First-principles data

scalar-relativistic r²SCAN run on an isolated pair of neutral Cs and Re atoms, lowest electronic state found finished: highest occupied orbital energy (0.9 Å apart) = -4.91 eV, highest occupied orbital energy (1 Å apart) = -4.93 eV, highest occupied orbital energy (1.1 Å apart) = -4.92 eV, highest occupied orbital energy (1.2 Å apart) = -4.52 eV, highest occupied orbital energy (1.3 Å apart) = -5.04 eV, highest occupied orbital energy (1.4 Å apart) = -4.37 eV
r²SCAN+rVV10 run on single V atom on suspended 1H-MoS2 monolayer with a 21.8° 5-7 tilt grain boundary having S-S bonds, at its adsorption site finished: Bader charge of V = 1.22 e, Hirshfeld moment of V = 2.04 μB, net spin moment = 5 μB, shortest V-S distance = 2.25 Å, shortest V-Mo distance = 2.74 Å